KLaTi₂O₆ in P4/mmm by HSE06 hybrid DFT → theoretical E_gap 3.3 eV
MnAu₅ in P6̄2m by r2SCAN+rVV10 → theoretical E_gap 0.0 eV
InGa₂BAs₄ in R3m, -2.4% biaxial strain in the (0001) plane, other dimensions held by r2SCAN meta-GGA → theoretical E_gap 0.0 eV
calcium disulfide in C2/c by HSE06 hybrid DFT → theoretical E_gap 2.3 eV
Ta₂NbSi₂ in P4/mbm by LDA (VWN) → theoretical E_gap 0.0 eV
Al₆PAs₅ in P4̄m2, at 2 GPa by HSE06 hybrid DFT → theoretical E_gap 2.0 eV
CaNi₃ in R3̄m by r2SCAN meta-GGA → theoretical E_gap 0.0 eV
CaZn2 in Imma by DFT (PBEsol) → theoretical E_gap 0.0 eV